Relaxed structures from a DFT study of atomic C adsorbed on Si-terminated tetragonal MoSi2(112) precovered with 9.7 CO per nm²

They can include metastable forms and reference structures, such as a clean host or a free molecule. Learned potentials proposed many of the starting structures, and made any amorphous part.

A slab (C12Mo24O12Si60), relaxed in rev-vdW-DF2 with the first 48 atoms held:
108
Lattice="12.8556 0 0 -3.222 9.6417 0 0 0 25" pbc="T T F"
Si 3.178 3.18 6
Si 9.606 3.18 6
Si -0.039 6.394 6
Si 6.389 6.394 6
Si 3.172 9.608 6
Si 9.6 9.608 6
Si 5.609 2.397 6.673
Si 12.036 2.397 6.673
Si 2.392 5.611 6.673
Si 8.82 5.611 6.673
Si -0.825 8.825 6.673
Si 5.603 8.825 6.673
Mo 1.581 1.583 7.321
Mo 8.009 1.583 7.321
Mo 4.793 4.797 7.321
Mo 11.22 4.797 7.321
Mo 1.576 8.011 7.321
Mo 8.004 8.011 7.321
Si 3.982 0.769 7.968
Si 10.41 0.769 7.968
Si 0.765 3.983 7.968
Si 7.193 3.983 7.968
Si 3.977 7.197 7.968
Si 10.404 7.197 7.968
Si 3.196 3.199 8.641
Si 9.624 3.199 8.641
Si -0.02 6.413 8.641
Si 6.407 6.413 8.641
Si 3.191 9.627 8.641
Si 9.619 9.627 8.641
Mo 5.597 2.385 9.289
Mo 12.024 2.385 9.289
Mo 2.38 5.599 9.289
Mo 8.808 5.599 9.289
Mo -0.836 8.813 9.289
Mo 5.591 8.813 9.289
Si 1.57 1.571 9.937
Si 7.997 1.571 9.937
Si 4.781 4.785 9.937
Si 11.209 4.785 9.937
Si 1.564 7.999 9.937
Si 7.992 7.999 9.937
Si 4 0.787 10.609
Si 10.428 0.787 10.609
Si 0.784 4.001 10.609
Si 7.212 4.001 10.609
Si 3.995 7.215 10.609
Si 10.423 7.215 10.609
Mo 12.833 0.006 11.288
Mo 3.204 3.18 11.308
Mo 9.592 3.161 11.309
Mo -0.053 6.411 11.322
Mo 6.405 6.406 11.307
Mo 3.177 9.608 11.33
Si 8.902 5.531 11.81
Si 2.385 5.577 11.839
Si 5.58 2.394 11.944
Si 12.031 2.431 11.863
Si -0.843 8.799 11.911
Si 5.547 8.827 11.909
Si 7.992 8.223 12.414
Si 1.567 1.614 12.643
Si 4.812 4.824 12.62
Si 8.036 1.59 12.667
Si 11.212 4.827 12.727
Si 1.513 7.988 12.711
Mo 0.782 4.006 13.148
Mo 10.31 7.255 13.236
Mo 4.009 0.79 13.335
Mo 7.212 4.021 13.343
Mo 10.485 0.867 13.366
Mo 4.019 7.221 13.394
Si 7.805 6.388 13.785
Si 3.168 9.616 13.843
Si 12.812 0 13.877
Si 9.607 3.276 13.889
Si -0.107 6.39 14.011
Si 2.997 3.214 14.058
Si 2.142 5.758 14.358
Si 6.232 8.261 14.38
Si -1.049 9.028 14.49
Si -0.614 2.529 14.569
Si 5.552 2.528 14.562
Si 5.517 5.777 14.943
C 9.89 6.937 15.181
C 3.925 0.732 15.347
C 4.258 3.582 15.346
C 7.614 3.99 15.32
C 3.541 7.756 15.265
C 10.106 0.863 15.352
C 6.68 1.243 15.449
C 10.863 3.614 15.476
C -0.299 7.652 15.666
O 4.628 4.749 15.973
C 0.264 1.916 16.143
C 6.274 7.262 16.105
C 2 5.374 16.203
O 9.656 6.887 16.32
O 3.293 7.936 16.395
O 3.947 0.703 16.514
O 10.021 0.895 16.51
O 7.212 1.032 16.488
O 7.808 3.998 16.466
O 10.766 4.247 16.474
O -0.12 7.428 16.816
O 0.74 1.814 17.182
O 6.673 7.357 17.218
O 1.783 5.086 17.29

A slab (C12Mo24O12Si60), relaxed in rev-vdW-DF2 with the first 48 atoms held:
108
Lattice="12.8556 0 0 -3.222 9.6417 0 0 0 25" pbc="T T F"
Si 3.178 3.18 6
Si 9.606 3.18 6
Si -0.039 6.394 6
Si 6.389 6.394 6
Si 3.172 9.608 6
Si 9.6 9.608 6
Si 5.609 2.397 6.673
Si 12.036 2.397 6.673
Si 2.392 5.611 6.673
Si 8.82 5.611 6.673
Si -0.825 8.825 6.673
Si 5.603 8.825 6.673
Mo 1.581 1.583 7.321
Mo 8.009 1.583 7.321
Mo 4.793 4.797 7.321
Mo 11.22 4.797 7.321
Mo 1.576 8.011 7.321
Mo 8.004 8.011 7.321
Si 3.982 0.769 7.968
Si 10.41 0.769 7.968
Si 0.765 3.983 7.968
Si 7.193 3.983 7.968
Si 3.977 7.197 7.968
Si 10.404 7.197 7.968
Si 3.196 3.199 8.641
Si 9.624 3.199 8.641
Si -0.02 6.413 8.641
Si 6.407 6.413 8.641
Si 3.191 9.627 8.641
Si 9.619 9.627 8.641
Mo 5.597 2.385 9.289
Mo 12.024 2.385 9.289
Mo 2.38 5.599 9.289
Mo 8.808 5.599 9.289
Mo -0.836 8.813 9.289
Mo 5.591 8.813 9.289
Si 1.57 1.571 9.937
Si 7.997 1.571 9.937
Si 4.781 4.785 9.937
Si 11.209 4.785 9.937
Si 1.564 7.999 9.937
Si 7.992 7.999 9.937
Si 4 0.787 10.609
Si 10.428 0.787 10.609
Si 0.784 4.001 10.609
Si 7.212 4.001 10.609
Si 3.995 7.215 10.609
Si 10.423 7.215 10.609
Mo 9.61 9.635 11.226
Mo 3.203 3.182 11.309
Mo 9.594 3.157 11.304
Mo -0.046 6.427 11.328
Mo 6.406 6.406 11.309
Mo 3.182 9.61 11.329
Si 8.911 5.524 11.811
Si 2.388 5.576 11.847
Si 5.581 2.395 11.938
Si 12.027 2.402 11.914
Si -0.881 8.799 11.915
Si 5.56 8.833 11.91
Si 8.027 8.22 12.392
Si 1.54 1.611 12.613
Si 4.823 4.818 12.63
Si 8.053 1.59 12.675
Si 11.229 4.846 12.732
Si 1.543 8.022 12.659
Mo 0.776 4.015 13.14
Mo 10.273 7.23 13.248
Mo 4.008 0.807 13.319
Mo 10.48 0.84 13.332
Mo 7.229 3.994 13.322
Mo 4.02 7.211 13.384
Si 7.78 6.374 13.769
Si 3.163 9.618 13.846
Si 9.724 3.292 13.851
Si -0.065 6.41 13.947
Si 2.978 3.214 14.07
Si 2.169 5.728 14.373
Si 6.254 8.245 14.366
Si -1.139 9.129 14.358
Si 9.377 9.435 14.398
Si 5.556 2.539 14.539
Si -0.448 2.359 14.598
Si 5.54 5.774 14.954
C 9.966 6.675 15.16
C 3.872 0.762 15.329
C 9.946 0.936 15.269
C 4.263 3.587 15.329
C 7.729 3.915 15.279
C 3.557 7.757 15.256
C 6.598 1.248 15.502
C -0.348 7.769 15.511
C 11.22 3.466 15.653
C -0.017 0.849 16.022
O 4.644 4.74 15.972
C 6.289 7.267 16.11
C 2.008 5.412 16.224
O 9.774 6.433 16.28
O 9.748 1.015 16.411
O 7.938 3.904 16.424
O 3.323 7.933 16.389
O 3.838 0.734 16.493
O 7.012 1.003 16.582
O 11.04 3.985 16.681
O -0.18 7.5 16.657
O 0.338 0.929 17.148
O 6.701 7.374 17.217
O 1.776 5.163 17.316

A slab (C12Mo24O12Si60), relaxed in rev-vdW-DF2 with the first 48 atoms held:
108
Lattice="12.8556 0 0 -3.222 9.6417 0 0 0 25" pbc="T T F"
Si 3.178 3.18 6
Si 9.606 3.18 6
Si -0.039 6.394 6
Si 6.389 6.394 6
Si 3.172 9.608 6
Si 9.6 9.608 6
Si 5.609 2.397 6.673
Si 12.036 2.397 6.673
Si 2.392 5.611 6.673
Si 8.82 5.611 6.673
Si -0.825 8.825 6.673
Si 5.603 8.825 6.673
Mo 1.581 1.583 7.321
Mo 8.009 1.583 7.321
Mo 4.793 4.797 7.321
Mo 11.22 4.797 7.321
Mo 1.576 8.011 7.321
Mo 8.004 8.011 7.321
Si 3.982 0.769 7.968
Si 10.41 0.769 7.968
Si 0.765 3.983 7.968
Si 7.193 3.983 7.968
Si 3.977 7.197 7.968
Si 10.404 7.197 7.968
Si 3.196 3.199 8.641
Si 9.624 3.199 8.641
Si -0.02 6.413 8.641
Si 6.407 6.413 8.641
Si 3.191 9.627 8.641
Si 9.619 9.627 8.641
Mo 5.597 2.385 9.289
Mo 12.024 2.385 9.289
Mo 2.38 5.599 9.289
Mo 8.808 5.599 9.289
Mo -0.836 8.813 9.289
Mo 5.591 8.813 9.289
Si 1.57 1.571 9.937
Si 7.997 1.571 9.937
Si 4.781 4.785 9.937
Si 11.209 4.785 9.937
Si 1.564 7.999 9.937
Si 7.992 7.999 9.937
Si 4 0.787 10.609
Si 10.428 0.787 10.609
Si 0.784 4.001 10.609
Si 7.212 4.001 10.609
Si 3.995 7.215 10.609
Si 10.423 7.215 10.609
Mo 3.209 3.177 11.318
Mo 9.586 3.18 11.311
Mo -0.039 6.418 11.317
Mo 6.39 6.416 11.308
Mo 3.173 9.612 11.319
Mo 9.605 9.619 11.256
Si 12.053 2.378 11.844
Si 2.384 5.568 11.839
Si 5.532 8.911 11.808
Si 8.819 5.569 11.89
Si -0.845 8.831 11.922
Si 5.589 2.385 11.952
Si 8.172 8.03 12.412
Si 4.824 4.793 12.597
Si 11.236 4.826 12.626
Si 8.017 1.578 12.712
Si 1.563 7.998 12.657
Si 1.511 1.542 12.772
Mo 0.767 4.005 13.143
Mo 4.025 0.781 13.327
Mo 10.438 0.796 13.296
Mo 10.428 7.236 13.285
Mo 7.274 4.075 13.413
Mo 4 7.149 13.38
Si 9.65 3.212 13.801
Si 6.336 7.946 13.833
Si 0.067 6.348 13.912
Si 3.163 9.545 13.874
Si 9.498 9.603 13.992
Si 2.995 3.16 14.085
Si 2.312 5.57 14.394
Si 8.172 6.356 14.359
Si 11.893 2.8 14.456
Si 5.603 2.492 14.556
Si -0.978 8.966 14.636
Si 5.678 5.602 14.893
C 10.491 6.406 15.11
C 10.059 0.53 15.262
C 3.94 0.741 15.339
C 4.301 3.539 15.343
C 7.817 3.8 15.326
C 3.813 7.631 15.326
C 0.917 0.41 15.539
C 6.659 1.157 15.48
C 0.1 7.612 15.488
O 4.684 4.703 15.97
C 7.131 6.473 16.039
O 10.567 5.939 16.181
O 0.863 1.334 16.331
C 11.672 2.984 16.326
C 2.127 5.274 16.26
O 9.931 0.407 16.407
O 3.963 0.726 16.506
O 7.154 0.955 16.539
O 8.073 3.68 16.459
O 3.764 7.809 16.474
O 0.584 7.416 16.567
O 7.166 6.94 17.133
O 1.96 4.904 17.328
O 11.642 3.246 17.439

A slab (C13Mo24O12Si60), relaxed in rev-vdW-DF2 with the first 48 atoms held:
109
Lattice="12.8556 0 0 -3.222 9.6417 0 0 0 25" pbc="T T F"
Si 3.178 3.18 6
Si 9.606 3.18 6
Si -0.039 6.394 6
Si 6.389 6.394 6
Si 3.172 9.608 6
Si 9.6 9.608 6
Si 5.609 2.397 6.673
Si 12.036 2.397 6.673
Si 2.392 5.611 6.673
Si 8.82 5.611 6.673
Si -0.825 8.825 6.673
Si 5.603 8.825 6.673
Mo 1.581 1.583 7.321
Mo 8.009 1.583 7.321
Mo 4.793 4.797 7.321
Mo 11.22 4.797 7.321
Mo 1.576 8.011 7.321
Mo 8.004 8.011 7.321
Si 3.982 0.769 7.968
Si 10.41 0.769 7.968
Si 0.765 3.983 7.968
Si 7.193 3.983 7.968
Si 3.977 7.197 7.968
Si 10.404 7.197 7.968
Si 3.196 3.199 8.641
Si 9.624 3.199 8.641
Si -0.02 6.413 8.641
Si 6.407 6.413 8.641
Si 3.191 9.627 8.641
Si 9.619 9.627 8.641
Mo 5.597 2.385 9.289
Mo 12.024 2.385 9.289
Mo 2.38 5.599 9.289
Mo 8.808 5.599 9.289
Mo -0.836 8.813 9.289
Mo 5.591 8.813 9.289
Si 1.57 1.571 9.937
Si 7.997 1.571 9.937
Si 4.781 4.785 9.937
Si 11.209 4.785 9.937
Si 1.564 7.999 9.937
Si 7.992 7.999 9.937
Si 4 0.787 10.609
Si 10.428 0.787 10.609
Si 0.784 4.001 10.609
Si 7.212 4.001 10.609
Si 3.995 7.215 10.609
Si 10.423 7.215 10.609
Mo 3.175 3.195 11.333
Mo 9.614 3.161 11.313
Mo -0.038 6.398 11.348
Mo 6.404 6.403 11.287
Mo 3.162 9.618 11.314
Mo 9.607 9.624 11.254
Si 8.851 5.539 11.836
Si 2.384 5.593 11.841
Si 5.539 8.853 11.831
Si 5.601 2.399 11.916
Si 12.037 2.381 11.925
Si -0.855 8.805 11.904
Si 8.097 8.073 12.404
Si 1.545 1.601 12.615
Si 4.845 4.835 12.607
Si 8.001 1.562 12.703
Si -1.616 4.838 12.718
Si 1.561 8.04 12.699
Mo 10.463 0.782 13.29
Mo 4.002 0.861 13.323
Mo 7.271 3.999 13.342
Mo 4.031 7.236 13.329
Mo 10.35 7.21 13.28
Mo 0.813 3.969 13.4
Si 9.675 3.255 13.839
Si 3.145 9.623 13.907
Si 3.144 3.288 13.974
Si -0.012 6.5 13.989
Si 6.305 8.183 14.109
Si 8.196 6.237 14.153
Si 2.219 5.893 14.433
Si -1.134 9.158 14.371
Si 9.358 9.384 14.355
Si -0.673 2.203 14.623
Si 5.587 2.544 14.553
Si 5.694 5.72 14.75
C 9.761 0.829 15.169
C 10.305 6.77 15.238
C 4.019 7.826 15.249
C 3.677 1.002 15.316
C 4.339 3.689 15.303
C 7.64 3.888 15.314
C 6.964 6.958 15.273
C 0.969 3.57 15.36
C 10.922 3.387 15.507
C -0.142 7.934 15.512
C 6.437 1.194 15.625
O 4.785 4.845 15.894
C -0.203 0.69 16.041
O 9.447 0.86 16.288
C 2.271 5.848 16.31
O 10.282 6.618 16.391
O 4.079 8.025 16.4
O 3.529 1.05 16.471
O 1.111 3.407 16.514
O 7.824 3.843 16.463
O 10.748 3.888 16.563
O 0.34 7.837 16.591
O 6.663 0.941 16.754
O 0.04 0.725 17.195
O 2.352 5.828 17.448

A slab (C13Mo24O12Si60), relaxed in rev-vdW-DF2 with the first 48 atoms held:
109
Lattice="12.8556 0 0 -3.222 9.6417 0 0 0 25" pbc="T T F"
Si 3.178 3.18 6
Si 9.606 3.18 6
Si -0.039 6.394 6
Si 6.389 6.394 6
Si 3.172 9.608 6
Si 9.6 9.608 6
Si 5.609 2.397 6.673
Si 12.036 2.397 6.673
Si 2.392 5.611 6.673
Si 8.82 5.611 6.673
Si -0.825 8.825 6.673
Si 5.603 8.825 6.673
Mo 1.581 1.583 7.321
Mo 8.009 1.583 7.321
Mo 4.793 4.797 7.321
Mo 11.22 4.797 7.321
Mo 1.576 8.011 7.321
Mo 8.004 8.011 7.321
Si 3.982 0.769 7.968
Si 10.41 0.769 7.968
Si 0.765 3.983 7.968
Si 7.193 3.983 7.968
Si 3.977 7.197 7.968
Si 10.404 7.197 7.968
Si 3.196 3.199 8.641
Si 9.624 3.199 8.641
Si -0.02 6.413 8.641
Si 6.407 6.413 8.641
Si 3.191 9.627 8.641
Si 9.619 9.627 8.641
Mo 5.597 2.385 9.289
Mo 12.024 2.385 9.289
Mo 2.38 5.599 9.289
Mo 8.808 5.599 9.289
Mo -0.836 8.813 9.289
Mo 5.591 8.813 9.289
Si 1.57 1.571 9.937
Si 7.997 1.571 9.937
Si 4.781 4.785 9.937
Si 11.209 4.785 9.937
Si 1.564 7.999 9.937
Si 7.992 7.999 9.937
Si 4 0.787 10.609
Si 10.428 0.787 10.609
Si 0.784 4.001 10.609
Si 7.212 4.001 10.609
Si 3.995 7.215 10.609
Si 10.423 7.215 10.609
Mo 3.199 3.182 11.314
Mo 9.601 3.157 11.327
Mo -0.065 6.4 11.287
Mo 6.397 6.409 11.312
Mo 3.185 9.614 11.32
Mo 9.62 9.637 11.321
Si 8.864 5.537 11.814
Si -0.796 2.398 11.888
Si 5.579 2.406 11.944
Si 2.379 5.584 11.924
Si 5.549 8.82 11.918
Si -0.861 8.78 11.98
Si 7.984 8.207 12.424
Si 11.189 4.767 12.51
Si 1.578 8.044 12.544
Si 1.604 1.605 12.639
Si 4.79 4.83 12.627
Si 8.024 1.56 12.672
Mo 0.788 4.029 13.165
Mo 10.342 7.206 13.24
Mo 4.023 0.796 13.316
Mo 7.198 4.022 13.34
Mo 10.511 0.839 13.383
Mo 4.002 7.229 13.404
Si 7.807 6.381 13.813
Si 3.171 9.611 13.849
Si 9.531 3.177 13.868
Si -3.192 9.623 13.909
Si 2.966 3.175 14.073
Si -0.47 6.009 14.064
Si 6.242 8.248 14.398
Si 1.932 6.003 14.53
Si -0.482 8.514 14.534
Si -0.588 2.539 14.598
Si 5.543 2.523 14.567
Si 5.486 5.756 14.928
C 0.538 7.101 15.083
C 9.939 6.977 15.208
C 3.999 0.705 15.324
C 4.238 3.575 15.328
C 7.564 4.004 15.323
C 3.601 7.723 15.305
C 10.206 0.792 15.384
C 6.716 1.248 15.424
C 10.792 3.628 15.353
C -1.86 9.533 15.438
O 4.591 4.746 15.967
C 6.291 7.208 16.098
O 7.315 1.065 16.432
C -0.017 2.299 16.441
O 10.617 4.227 16.37
C 2.115 5.382 16.388
O 9.734 6.925 16.35
O 3.429 7.935 16.443
O 4.044 0.639 16.489
O 10.149 0.819 16.544
O 7.747 4.016 16.471
O 1.136 0.228 16.572
O 6.723 7.269 17.202
O 0.071 2.711 17.505
O 1.944 5.053 17.463

A slab (C13Mo24O12Si60), relaxed in rev-vdW-DF2 with the first 48 atoms held:
109
Lattice="12.8556 0 0 -3.222 9.6417 0 0 0 25" pbc="T T F"
Si 3.178 3.18 6
Si 9.606 3.18 6
Si -0.039 6.394 6
Si 6.389 6.394 6
Si 3.172 9.608 6
Si 9.6 9.608 6
Si 5.609 2.397 6.673
Si 12.036 2.397 6.673
Si 2.392 5.611 6.673
Si 8.82 5.611 6.673
Si -0.825 8.825 6.673
Si 5.603 8.825 6.673
Mo 1.581 1.583 7.321
Mo 8.009 1.583 7.321
Mo 4.793 4.797 7.321
Mo 11.22 4.797 7.321
Mo 1.576 8.011 7.321
Mo 8.004 8.011 7.321
Si 3.982 0.769 7.968
Si 10.41 0.769 7.968
Si 0.765 3.983 7.968
Si 7.193 3.983 7.968
Si 3.977 7.197 7.968
Si 10.404 7.197 7.968
Si 3.196 3.199 8.641
Si 9.624 3.199 8.641
Si -0.02 6.413 8.641
Si 6.407 6.413 8.641
Si 3.191 9.627 8.641
Si 9.619 9.627 8.641
Mo 5.597 2.385 9.289
Mo 12.024 2.385 9.289
Mo 2.38 5.599 9.289
Mo 8.808 5.599 9.289
Mo -0.836 8.813 9.289
Mo 5.591 8.813 9.289
Si 1.57 1.571 9.937
Si 7.997 1.571 9.937
Si 4.781 4.785 9.937
Si 11.209 4.785 9.937
Si 1.564 7.999 9.937
Si 7.992 7.999 9.937
Si 4 0.787 10.609
Si 10.428 0.787 10.609
Si 0.784 4.001 10.609
Si 7.212 4.001 10.609
Si 3.995 7.215 10.609
Si 10.423 7.215 10.609
Mo 3.199 3.182 11.314
Mo 9.601 3.157 11.327
Mo -0.066 6.4 11.287
Mo 6.397 6.409 11.312
Mo 3.185 9.614 11.321
Mo 9.62 9.637 11.321
Si 8.864 5.537 11.814
Si -0.796 2.398 11.888
Si 5.579 2.407 11.944
Si 2.378 5.584 11.924
Si 5.549 8.82 11.918
Si -0.861 8.779 11.982
Si 7.985 8.206 12.424
Si 11.189 4.767 12.509
Si 1.578 8.044 12.544
Si 1.604 1.605 12.64
Si 4.789 4.831 12.627
Si 8.024 1.559 12.673
Mo 0.787 4.028 13.164
Mo 10.342 7.205 13.24
Mo 4.022 0.797 13.316
Mo 7.199 4.021 13.34
Mo 10.51 0.838 13.383
Mo 4 7.229 13.404
Si 7.803 6.381 13.812
Si 3.169 9.612 13.85
Si 9.531 3.177 13.868
Si -3.192 9.624 13.908
Si 2.966 3.178 14.071
Si -0.472 6.008 14.066
Si 6.241 8.248 14.397
Si 1.931 6.001 14.531
Si -0.482 8.514 14.536
Si -0.589 2.538 14.598
Si 5.544 2.523 14.567
Si 5.484 5.76 14.93
C 0.537 7.1 15.083
C 9.936 6.971 15.207
C 3.99 0.715 15.324
C 4.239 3.575 15.327
C 7.565 4.004 15.323
C 3.595 7.724 15.304
C 10.203 0.792 15.383
C 6.714 1.249 15.426
C 10.79 3.625 15.354
C -1.863 9.527 15.441
O 4.59 4.746 15.967
C 6.283 7.214 16.102
O 9.73 6.916 16.349
O 7.314 1.065 16.435
C -0.021 2.296 16.44
O 10.615 4.222 16.373
C 2.113 5.38 16.388
O 3.422 7.935 16.442
O 4.029 0.655 16.49
O 10.146 0.819 16.543
O 7.749 4.016 16.471
O 1.128 0.216 16.576
O 6.708 7.279 17.208
O 0.063 2.705 17.505
O 1.944 5.048 17.463

A slab (C13Mo24O12Si60), relaxed in rev-vdW-DF2 with the first 48 atoms held:
109
Lattice="12.8556 0 0 -3.222 9.6417 0 0 0 25" pbc="T T F"
Si 3.178 3.18 6
Si 9.606 3.18 6
Si -0.039 6.394 6
Si 6.389 6.394 6
Si 3.172 9.608 6
Si 9.6 9.608 6
Si 5.609 2.397 6.673
Si 12.036 2.397 6.673
Si 2.392 5.611 6.673
Si 8.82 5.611 6.673
Si -0.825 8.825 6.673
Si 5.603 8.825 6.673
Mo 1.581 1.583 7.321
Mo 8.009 1.583 7.321
Mo 4.793 4.797 7.321
Mo 11.22 4.797 7.321
Mo 1.576 8.011 7.321
Mo 8.004 8.011 7.321
Si 3.982 0.769 7.968
Si 10.41 0.769 7.968
Si 0.765 3.983 7.968
Si 7.193 3.983 7.968
Si 3.977 7.197 7.968
Si 10.404 7.197 7.968
Si 3.196 3.199 8.641
Si 9.624 3.199 8.641
Si -0.02 6.413 8.641
Si 6.407 6.413 8.641
Si 3.191 9.627 8.641
Si 9.619 9.627 8.641
Mo 5.597 2.385 9.289
Mo 12.024 2.385 9.289
Mo 2.38 5.599 9.289
Mo 8.808 5.599 9.289
Mo -0.836 8.813 9.289
Mo 5.591 8.813 9.289
Si 1.57 1.571 9.937
Si 7.997 1.571 9.937
Si 4.781 4.785 9.937
Si 11.209 4.785 9.937
Si 1.564 7.999 9.937
Si 7.992 7.999 9.937
Si 4 0.787 10.609
Si 10.428 0.787 10.609
Si 0.784 4.001 10.609
Si 7.212 4.001 10.609
Si 3.995 7.215 10.609
Si 10.423 7.215 10.609
Mo 6.415 6.39 11.248
Mo 6.395 0.002 11.322
Mo 3.207 3.162 11.296
Mo 9.624 3.169 11.322
Mo -0.068 6.441 11.329
Mo 9.595 9.621 11.28
Si 2.412 5.58 11.835
Si 8.858 5.551 11.847
Si 12.025 2.422 11.942
Si -0.847 8.822 11.938
Si 5.564 8.789 11.939
Si 5.584 2.393 11.958
Si 7.984 8.125 12.465
Si 8.032 1.591 12.635
Si 4.837 4.827 12.565
Si 1.558 8.011 12.627
Si 1.578 1.619 12.655
Si 11.238 4.824 12.674
Mo 0.808 4.052 13.129
Mo 3.958 7.191 13.156
Mo 3.992 0.8 13.337
Mo 10.412 0.769 13.321
Mo 7.272 4.016 13.296
Mo 10.353 7.267 13.295
Si 12.767 0.04 13.778
Si 9.653 3.154 13.888
Si -0.064 6.347 13.931
Si 3.176 9.451 13.866
Si 3.039 3.24 14.079
Si 8.054 6.316 14.073
Si 2.26 5.802 14.365
Si 5.592 2.542 14.524
Si 5.855 8.399 14.519
Si -0.233 2.473 14.713
Si 5.523 5.798 14.696
Si -1.083 9.199 14.661
C 6.793 1.225 15.232
C 10.175 6.695 15.228
C 6.831 6.995 15.185
C 4.169 0.652 15.325
C 10.426 0.688 15.333
C 4.34 3.63 15.332
C 7.625 4.011 15.276
C 11.042 3.361 15.486
C -0.189 7.687 15.532
O 4.742 4.833 15.875
O 7.458 1.116 16.239
C 1.283 0.371 16.292
C 0.816 1.891 16.286
C 2.202 5.692 16.27
O 10.079 6.408 16.347
O 7.797 4.005 16.426
C 5.117 8.622 16.373
O 4.293 0.568 16.486
O 10.527 0.648 16.495
O 10.801 3.749 16.577
O -0.029 7.396 16.674
O 1.09 2.629 17.196
O -2.267 9.326 17.226
O 2.243 5.701 17.408
O 4.753 8.289 17.401

A slab (C13Mo24O12Si60), relaxed in rev-vdW-DF2 with the first 48 atoms held:
109
Lattice="12.8556 0 0 -3.222 9.6417 0 0 0 25" pbc="T T F"
Si 3.178 3.18 6
Si 9.606 3.18 6
Si -0.039 6.394 6
Si 6.389 6.394 6
Si 3.172 9.608 6
Si 9.6 9.608 6
Si 5.609 2.397 6.673
Si 12.036 2.397 6.673
Si 2.392 5.611 6.673
Si 8.82 5.611 6.673
Si -0.825 8.825 6.673
Si 5.603 8.825 6.673
Mo 1.581 1.583 7.321
Mo 8.009 1.583 7.321
Mo 4.793 4.797 7.321
Mo 11.22 4.797 7.321
Mo 1.576 8.011 7.321
Mo 8.004 8.011 7.321
Si 3.982 0.769 7.968
Si 10.41 0.769 7.968
Si 0.765 3.983 7.968
Si 7.193 3.983 7.968
Si 3.977 7.197 7.968
Si 10.404 7.197 7.968
Si 3.196 3.199 8.641
Si 9.624 3.199 8.641
Si -0.02 6.413 8.641
Si 6.407 6.413 8.641
Si 3.191 9.627 8.641
Si 9.619 9.627 8.641
Mo 5.597 2.385 9.289
Mo 12.024 2.385 9.289
Mo 2.38 5.599 9.289
Mo 8.808 5.599 9.289
Mo -0.836 8.813 9.289
Mo 5.591 8.813 9.289
Si 1.57 1.571 9.937
Si 7.997 1.571 9.937
Si 4.781 4.785 9.937
Si 11.209 4.785 9.937
Si 1.564 7.999 9.937
Si 7.992 7.999 9.937
Si 4 0.787 10.609
Si 10.428 0.787 10.609
Si 0.784 4.001 10.609
Si 7.212 4.001 10.609
Si 3.995 7.215 10.609
Si 10.423 7.215 10.609
Mo 3.213 3.175 11.313
Mo 9.608 3.168 11.321
Mo -0.052 6.43 11.337
Mo 6.397 6.403 11.282
Mo 3.175 9.617 11.319
Mo 9.6 9.623 11.277
Si 2.392 5.581 11.835
Si 12.024 2.416 11.932
Si 8.858 5.549 11.852
Si -0.842 8.822 11.93
Si 5.549 8.84 11.856
Si 5.59 2.393 11.952
Si 8.05 8.093 12.443
Si 4.843 4.822 12.588
Si 1.578 1.607 12.654
Si 8.038 1.593 12.666
Si -1.614 4.836 12.692
Si 1.535 7.997 12.692
Mo 0.801 4.026 13.13
Mo 10.421 0.753 13.285
Mo 7.281 4.025 13.337
Mo 3.989 7.218 13.348
Mo 10.352 7.277 13.291
Mo 3.996 0.808 13.351
Si 12.787 0.058 13.787
Si 3.146 9.575 13.828
Si 9.731 3.175 13.882
Si -0.02 6.342 13.977
Si 3.051 3.234 14.074
Si 8.156 6.305 14.142
Si 6.205 8.249 14.2
Si 2.236 5.686 14.372
Si 5.601 2.534 14.559
Si -0.162 2.417 14.742
Si -1.072 9.131 14.693
Si 5.667 5.702 14.752
C 10.275 6.644 15.204
C 10.25 0.687 15.305
C 7.728 3.942 15.296
C 6.905 6.971 15.277
C 3.802 7.681 15.289
C 4.084 0.704 15.354
C 6.764 1.219 15.372
C 4.338 3.624 15.354
C 11.105 3.292 15.527
C -0.112 7.622 15.539
O 4.77 4.817 15.904
C 1.272 0.291 16.312
C 0.831 1.806 16.343
C 2.203 5.424 16.266
O 10.215 6.317 16.317
O 7.401 1.03 16.358
O 7.921 3.913 16.444
O 3.7 7.866 16.436
O 10.249 0.64 16.463
O 4.192 0.65 16.516
O 10.867 3.667 16.62
O 0.211 7.43 16.671
O -2.32 9.21 17.205
O 1.057 2.514 17.291
O 2.11 5.265 17.389
